Computed values

1. B_S in free-standing monolayer 2H-MoS2: DFT-HSE06 (remark: such sites, shapes and spins missed their lab check) net spin moment (charge +1) 0.0 μB, distance from the B atom to its nearest neighbour, Mo (charge +1) 2.04 Å, Bader charge of the B atom (charge +1) -0.26 e, net spin moment (charge 0) 1 μB, distance from the B atom to its nearest neighbour, Mo (charge 0) 2.06 Å, Bader charge of the B atom (charge 0) -0.27 e
2. AlCu3 (space group Pmmn), V_Cu defect, Cs site of multiplicity 4, mirror plane normal to a, lattice parameter a smaller than b: PBEsol + dilute-defect thermodynamics (remark: the same calculation in r2SCAN missed its lab check on diffusion in compounds) effective (Arrhenius) formation energy at 300 °C (stoichiometric crystal) 1.07 eV, effective (Arrhenius) formation energy at 300 °C (0.2 at.% excess Al) 0.98 eV, effective (Arrhenius) formation energy at 300 °C (0.2 at.% excess Cu) 1.17 eV
3. single Ti_Si defect 4.5 Å beneath the Si-terminated IrSi(011) surface, cell edges b₀ < a₀ < c₀: BEEF-vdW on rescaled rev-vdW-DF2 geometries (remark: the same calculation in rev-vdW-DF2 missed its lab check on pure metals; a whole plane shifted sideways, so it may depend on the slab's size) substitution energy (Ti taken from solid Ti, Si returned to solid Si) 0.41 eV
4. monoclinic HfO2, C_i defect, total magnetic moment 0 μB for q = +4 and 1 μB for q = +3, metastable configuration at q = +3: DFT-HSE06 (remark: one charge is never the lowest (negative U); from an extrapolated curve; such values missed their lab check) relaxation energy (charge +3, from the geometry of charge +4) 1.04 eV, Huang Rhys factor (charge +3, from the geometry of charge +4) 31
5. gaseous TaCl3Br, name: bromotrichlorotantalum: ωB97X-D3(BJ) Hirshfeld charge on the Ta atom 0.51 e, Hirshfeld charge on each Cl atom -0.13 e, Hirshfeld charge on the Br atom -0.11 e, Hirshfeld spin population on the Ta atom 0.78, Hirshfeld spin population on each Cl atom 0.05, Hirshfeld spin population on the Br atom 0.06
6. InGaZnO4 (amorphous, clean surface), etch step CF4(g) → CF3 (on 1 O) + F (on 1 Ga and 1 Zn) (CF4 breaking its C-F bond), cell area 1.16 nm²: transition-state theory on r²SCAN+rVV10 (remark: not checked against measurements; one patch of a glass that a learned potential made) log10 of the rate of crossing the barrier in s⁻¹ (from the gas at 1 Torr, per free site, 25 °C) -27.0, log10 of the rate of crossing the barrier in s⁻¹ (from the gas at 1 Torr, per free site, 250 °C) -14.4, log10 of the rate of crossing the barrier in s⁻¹ (from the gas at 1 Torr, per free site, 600 °C) -7.5, log10 of the rate constant of crossing the barrier in s⁻¹ (from the adsorbed state, 25 °C) -23.6, log10 of the rate constant of crossing the barrier in s⁻¹ (from the adsorbed state, 250 °C) -8.3, log10 of the rate constant of crossing the barrier in s⁻¹ (from the adsorbed state, 600 °C) -0.1
7. β-Ga2O3, H_i defect, charge +1, atom: Ga with 4 O at 1.80 to 1.94 Å, 2.4 Å from the defect: HSE06 ΔSCF on r²SCAN geometries (remark: such values missed their lab check, which had only other elements) core-level Ga 2p binding-energy shift (relative to the same site in the perfect crystal) 0.74 eV, core-level Ga 2p binding-energy shift (relative to the mean over Ga's sites in the perfect crystal) 0.78 eV
8. amorphous organosilicate dielectric (SiCOH) containing one -CH3 group per silicon atom (simulated as Si22C22O33H66), one Xe atom, lowest-energy site in one cell, centered 1.34 Å from the nearest atom of the pristine glass, shortest contact Xe–H 3.19 Å: r²SCAN on r²SCAN+rVV10 geometries (remark: not checked against measurements; the glass is a bond-switching model) solution energy (from the free gas, negative if bound) 0.15 eV
9. hydroxylated m-ZrO2(-111) surface (4.5 bridging OH/nm²), aniline adsorbed, surface cell area 1.33 nm²: HSE06-D3(BJ)//r²SCAN+rVV10 (remark: not checked against measurements; includes a rearrangement of the surface) molecular adsorption energy (negative if bound) -1.82 eV
10. bilayer of MoSSe (Se-Mo-S from the bottom) on MoSe2 sliding from AbA BaB to AbA CbC stacking, registry given bottom first, anions in caps, strained to a shared lattice constant a: DFT (LDA) (remark: not checked against measurements; the LDA lacks long-range dispersion) interlayer binding energy (in AbA BaB stacking) 13.71 meV/Å²
11. hydroxylated α-cristobalite SiO2(101) with 4.9 single silanols per nm², etch step (*CH2)SiF2(CH3) + HF(g) + H2O(g) → *CH3 + H2O(g) + SiF3(CH3)(g) (HF breaking the last Si-C back bond, with H2O as the proton's relay), 1.63 nm² supercell: r²SCAN+rVV10 lower bound on the transition state's imaginary frequency 705 cm-1
12. Ir(111), with a quarter layer of O in fcc hollows (2×2), C atom (bonded to 2 H, C and S) of intact adsorbed BuSH, coverage 0.98 per nm²: r²SCAN ΔSCF on r²SCAN+rVV10 geometries (remark: not checked against measurements) core-level C 1s binding-energy shift (relative to C bonded to 2 H, C and S in gaseous BuSH, after adding the adsorbate-free surface's work function) -0.90 eV, initial-state part of the C 1s shift (relative to C bonded to 2 H, C and S in gaseous BuSH, after adding the adsorbate-free surface's work function) 1.36 eV, final-state (screening) part of the C 1s shift (relative to C bonded to 2 H, C and S in gaseous BuSH, after adding the adsorbate-free surface's work function) -2.26 eV
13. gaseous MnBr3: PBE0-D3(BJ) Mn-Br distance (centre to ligand) 2.289 Å, intrinsic atomic orbital charge on the central Mn 1.25 e, Bader charge on the central Mn 1.37 e
14. TaN (space group P-6m2), H trapped at a vacancy of N, H next to 6 Ta and 2 N: DFT-r2SCAN vibrational energy ħω of H in the fixed host (lowest of three modes) 50 meV, vibrational energy ħω of H in the fixed host (middle of three modes) 50 meV, vibrational energy ħω of H in the fixed host (highest of three modes) 110 meV
15. amorphous mixed oxide of indium, gallium and zinc in the atomic proportions 4:2:3, In atom (neighbours O at 2.01, 2.08 and 2.08 Å; H at 1.83 Å; nearest metal Ga at 3.17 Å; 1.83 Å from the defect) at an O vacancy holding one H (charge -1; as H on metal; the missing O was bonded to 2 In and 2 Zn; nearest metals In at 2.1 Å, Zn at 2.2 Å, Zn at 2.3 Å, In at 2.4 Å and In at 2.8 Å): DFT-r2SCAN (remark: not checked against measurements; a learned potential made the glass; it may ionize in a larger cell; metals trap two of the electrons, and in HSE06 such forms are almost never as stable as charge +1; without the cell's charged background, about 0.2 eV higher per unit of positive charge; with the core hole its sign may differ) initial-state In 1s binding-energy shift (relative to its element's mean in the defect-free film) 0.74 eV, initial-state In 1s binding-energy shift (relative to the same atom without the defect) 0.43 eV
16. gas-phase dissociative electron attachment e⁻ + RuCpMe(CO) → RuCp(CO)⁻ + CH3: ωB97M-V//ωB97X-D3(BJ) (remark: not checked against measurements) thermochemical threshold energy at 0 K 1.40 eV
17. bare Si(100)-p(2×2) surface with asymmetric dimers, one impact of a neutral 15 eV Ar atom, normally incident, aimed 1.79 Å from a top-layer Si atom and 0.84 Å from one 1.4 Å deep, substrate temperature 0 K, depths relative to the highest substrate atom, negative above it: r²SCAN molecular dynamics (remark: one trajectory, not a mean) gain in potential energy (at 1.3 fs) 0.00 eV, gain in potential energy (at 8.9 fs) 0.11 eV, gain in potential energy (at 16.6 fs) 0.56 eV, gain in potential energy (at 24.5 fs) 1.74 eV, gain in potential energy (at 33 fs) 3.76 eV, gain in potential energy (at 42.6 fs) 5.53 eV
18. OH-terminated amorphous TiO2 (4.1 OH nm⁻²), reaction C6H11O* + H* → C6H12O at a full inhibitor layer of 3-hexyne (bound by hexyne + H* → C6H11*; 2.7 per nm²), surface cell area 1.46 nm²: transition-state theory on HSE06-D3(BJ)//r²SCAN+rVV10 (remark: r2SCAN+rVV10 missed its lab check on layers' densities and losses; one patch of a glass that a learned potential made) Arrhenius activation energy of the forward reaction (250 °C) 0.85 eV, log10 of the rate constant of the forward reaction in s⁻¹ (250 °C) 4.9, log10 of the reverse rate constant in s⁻¹ (250 °C) 12.1, Arrhenius activation energy of desorption of the gaseous product (250 °C) 1.37 eV, log10 of the rate constant of desorption of the gaseous product in s⁻¹ (250 °C) 5.6
19. 3C-SiC (space group F-43m), Pb_C defect, electrically neutral: DFT-r2SCAN on-site force constant of Pb (in any direction) 26.0 eV/Å²
20. reaction MoH2Cp2(g) + 7 SiHCl3(g) → MoSi2(s) + 5 SiCl4(g) + 5 C2H2(g) + 4 H2(g) + HCl(g): ωB97M(2) with measured sublimation enthalpies and rev-vdW-DF2's formation energy of the solid (remark: the same calculation in ωB97M-V missed its lab check) reaction enthalpy at 298 K 8.87 eV
21. wurtzite AlN, Pb_Al defect, charge state -1, free-carrier scattering neglected, defect concentration 1 × 10²⁰ cm⁻³: r²SCAN + T-matrix and Boltzmann transport (remark: this method missed its lab check on dopants that give free carriers; the defect's scattering is probably a little low) lattice thermal conductivity at 300 K (perpendicular to c) 89.4 W/(m K), lattice thermal conductivity at 300 K (along c) 97.2 W/(m K)
22. the reaction Ti(CH3)(Cp)* → Ti(Cp)* + CH3* on Si-terminated TiSi(210) (axes b < c < a): harmonic transition-state theory on r²SCAN+rVV10//rev-vdW-DF2 (remark: the same calculation in rev-vdW-DF2 missed its lab check on barriers) log10 of the forward rate constant in s⁻¹ (200 °C) 1.7, log10 of the forward rate constant in s⁻¹ (300 °C) 3.9, log10 of the forward rate constant in s⁻¹ (400 °C) 5.4, log10 of the backward rate constant in s⁻¹ (300 °C, per site at unit coverages) 8.9
23. β-Mo2N(001) surface reaction MoO2(NH2)Br(ad) + H(ad) → MoO2(NH2)(ad) + HBr(ad) (Mo/N termination): RPBE//rev-vdW-DF2 (remark: this method puts whole depositions too far uphill) reaction energy (each species adsorbed separately) 2.22 eV
24. (0001) face of beta-Si3N4 bearing 6.0 NH2 and 6.0 NH species per square nanometre, C atom (bonded to 3 H and C; one of 8 alike) of intact adsorbed Hf(OiPr)4, 0.67 nm⁻² coverage: HSE06 ΔSCF on r²SCAN+rVV10 geometries (remark: not checked against measurements) core-level C 1s binding-energy shift (relative to C bonded to 3 H and C in gaseous Hf(OiPr)4) -0.99 eV
25. aqueous conversion of [Ta(C6H5O)(OH)4(H2O)] (octahedral, singlet, ligand bound by 1 phenolic O) to [Ta(C6H5O)(OH)4] (trigonal bipyramidal, singlet, ligand bound by 1 phenolic O), balanced by liquid water; ligand, in any protonation state: phenolate: LC-ωPBE-D3(BJ)/SMD//B3LYP-D4 with no outer waters (remark: not checked against measurements) standard Gibbs energy change at 25 °C 16.2 kJ/mol
26. TiI4 on an otherwise clean Mo(110) surface, molecular adsorption, coverage 0.89 nm⁻²: r²SCAN+rVV10 (remark: this method missed its lab check; partly dissociated, with a bond stretched by over 18%; at best metastable, as a reacted form is lower in r2SCAN+rVV10) adsorption energy (negative if bound) -6.34 eV
27. Os (space group P6_3/mmc), slip by 1/3[-12-10] on the (10-10) plane, compressed by 3% perpendicular to the plane, with the work term for that constant stress included: PBEsol on r²SCAN geometries (remark: not checked against measurements) unstable stacking fault energy (relaxed only along the normal) 2156 mJ/m²
28. B–Pt pair (neutral atoms, isolated), lowest potential curve found, separated-atom asymptote set to zero: scalar-relativistic PBE0 (remark: not checked against measurements) interaction energy (0.2 Å apart) 6189.8 eV, interaction energy (0.25 Å apart) 3799.0 eV, interaction energy (0.3 Å apart) 2491.9 eV, interaction energy (0.35 Å apart) 1690.1 eV, interaction energy (0.4 Å apart) 1175.1 eV, interaction energy (0.45 Å apart) 838.5 eV
29. amorphous mixed oxide of indium, gallium and zinc in the atomic proportions 1:3:2, O atom (bonded to 1 Ga and 2 Zn; 2.89 Å from the defect) at an O vacancy (charge 0; the missing O was bonded to 2 In and 1 Ga; nearest metals Ga at 1.6 Å, In at 1.7 Å, In at 2.2 Å, Zn at 2.7 Å and Ga at 2.7 Å): LAK on r²SCAN geometries (remark: such values missed their lab check; a learned potential made the glass) quadrupole coupling C_Q of ¹⁷O 4.65 MHz
30. dissociation of adsorbed SiI2 into adsorbed SiI and an adsorbed I atom on Si-terminated PtSi(011) (axes b < a < c): optB88-vdW//rev-vdW-DF2 (remark: the same calculation in rev-vdW-DF2 missed its lab check) activation barrier from the adsorbed reactant 0.07 eV, energy of the transition state relative to the gas-phase reactant -2.25 eV
31. amorphous In-Ga-Zn oxide (In:Ga:Zn = 3:1:2), O atom (bonded to 1 In, 1 Ga and 2 Zn; 3.12 Å from the defect) at an O vacancy holding two H (charge 0; as two H on metals; the missing O was bonded to 1 In, 1 Ga and 2 Zn; nearest metals Zn at 1.9 Å, Ga at 1.9 Å, Zn at 2.2 Å, In at 2.8 Å and Ga at 3.4 Å): LAK on r²SCAN geometries (remark: such values missed their lab check; a learned potential made the glass) quadrupole coupling C_Q of ¹⁷O -2.63 MHz
32. the aqueous cleavage of the Sc-O bond of Sc(OH)F(H2O)-OSc(OH)2(H2O) (a cluster model of Sc2O3) by F⁻, 3 further explicit waters, etchant at 1 mol/L, a path on which the metal first binds the new group: PBE0-D3(BJ)/SMD//B3LYP-D4 (remark: this method missed its lab check; the change with temperature is unreliable; the metal has fewer neighbors than in many solids, so may react far more easily than its film; the metal may hold too few waters; ωB97M-V's barriers on metals are below measured ones; forms with a further bridge, which can be much lower, were left out) log10 of the Eyring rate per bond in s⁻¹ (80 °C, 1 mol/L of etchant) 6.0